First-principles data

1. clean Ru(0001) compared with amorphous SiO$_2$ with an OH density of 4.1 nm⁻², initial uptake of AlCl3 after the inhibitor aniline (100 Pa; a full layer wherever it stays), precursor at 10 Pa: transition-state theory on r²SCAN+rVV10 (no better than guessing on published processes) (remark: this method missed its lab check on sticking probabilities; first steps on ideal surfaces, not a film's selectivity; one patch of a glass that a learned potential made; the reference surface relaxed to a lower form; the slab has a lower form; this approach missed its lab check on selectivity; uptake on Ru(0001) may be too high; uptake on SiO2 may be too high) base-10 logarithm of the uptake rate on Ru(0001) relative to SiO$_2$ at 150 °C 0.0, base-10 logarithm of the uptake rate on Ru(0001) relative to SiO$_2$ at 250 °C 0.0, base-10 logarithm of the uptake rate on Ru(0001) relative to SiO$_2$ at 350 °C 0.0